r2SCAN+rVV10 predicts that the etch step (*Ge)2(*GeBr)GeBr + H(g) → (*Ge)(*GeBr)GeHBr + *Ge• (H• breaking the Ge-Ge back bond) on (2×1) Ge(100) with one bromine atom chemisorbed on each atom of the surface dimers (lateral cell size: 1.28 nm²) (remark: its k-points omit Γ, so the gap may be too wide) has a theoretical gap of the thin slab with its surface states (before the step) of 1.26 eV and a theoretical gap of the thin slab with its surface states (with the products adsorbed) of 0.43 eV.

HSE06-D3(BJ)//r2SCAN+rVV10 gives the etch step *Zr + *OH + HF(g) + H2O(g) → *Zr-F + H2O(g) + H2O(g) (HF turning OH into H2O, with H2O as the proton's relay) on monoclinic ZrO<sub>2</sub>(001) carrying 7.5 bridging OH groups per nm² (lateral cell size: 1.07 nm²) a theoretical gap of the thin slab with its surface states (before the step) of 5.52 eV, a highest occupied level of the slab (before the step, relative to vacuum) of -7.86 eV, a lowest unoccupied level of the slab (before the step, relative to vacuum) of -2.35 eV, a theoretical gap of the thin slab with its surface states (at the transition state) of 5.49 eV, a theoretical gap of the thin slab with its surface states (after the step, with any gaseous product gone) of 5.41 eV and a highest occupied level of the slab (after the step, with any gaseous product gone, relative to vacuum) of -7.87 eV.

HSE06-D3(BJ)//r2SCAN+rVV10 predicts that the etch step (*Si)Si(OH)3 + H2O2(g) → *Si(OH) + Si(OH)4(g) (H2O2 breaking the last Si-Si back bond; once the site has reacted with 2 H2O) on Si(110) with a monolayer of H (one on each outermost Si atom) (lateral cell size: 1.25 nm²) (remark: its k-points omit Γ, so the gap may be too wide; may include the relief of strain in an etched pit) has a theoretical gap of the thin slab with its surface states (after the step, with any gaseous product gone) of 2.53 eV, a highest occupied level of the slab (after the step, with any gaseous product gone, relative to vacuum) of -5.50 eV and a lowest unoccupied level of the slab (after the step, with any gaseous product gone, relative to vacuum) of -2.97 eV.

r2SCAN+rVV10 predicts that the etch step *GeBr + HBr(g) → *GeBr-Br + H (on 1 O) (HBr splitting its H-Br bond; once the site has reacted with 1 HBr) on rutile-structured GeO<sub>2</sub> (110) surface without adsorbates (lateral cell size: 1.07 nm²) (remark: sensitive to the slab's thickness) has a theoretical gap of the thin slab with its surface states (before the step) of 2.15 eV.